(010) Ga2InP2Sb surface (space group Cm), 8.2 Å thick | sX-LDA | computed band gap 1.44 eV
KNiIrCl6 (space group P312), neutral Cl interstitial, 27-atom cell | optB88-vdW | net spin moment of the cell 6.929 μB | largest spin moment on one atom 1.427 μB
Cd3HgS4 (space group P-4m2), I(S) center (next to 4 Cd), 1/16 substitution | LDA | computed widest gap near the Fermi level 0.314 eV | computed gap between filled and empty levels 0.000 eV
(001) Na2O3Ti surface (space group C2/c), 5.0 Å thick | HSE06 | computed smallest direct gap 4.759 eV
TaMnIrRh (space group I-4m2) | PBEsol | lattice constant a 3.905 Å | lattice constant c 7.447 Å
IOSc, Br(I) center (2-fold site) in a sheet, 25% Br-doped | TASK (remark: doubtful) | electron affinity 3.42 eV
C2N5Nb6W (space group P1), neutral N(C) center (next to 6 Nb), 28-atom host supercell, chemical potentials taken from the elemental phases | PET-MAD-S 1.6 (machine-learned potential) | formation energy -1.62 eV
(110) Co2CuPt2 surface (space group Imm2), 8.5 Å thick | PBEsol | work function 5.32 eV
(10-10) Al3Ir2NiY3 surface (space group P-62m), 6.0 Å thick | HSEsol (remark: doubtful: it includes the strain energy of another functional's geometry) | surface energy 1.71 J/m²
BaPtZn3 (space group Cmc2_1) | r2SCAN+D3(BJ)-ATM | computed band gap 0.00 eV
La5YBi2Te4 (space group C2) | HISS | computed band gap 0.00 eV
(10-10) Ga4PtRu3 surface (space group R-3m), 3.7 Å thick | r2SCAN+D3(BJ) | work function 4.63 eV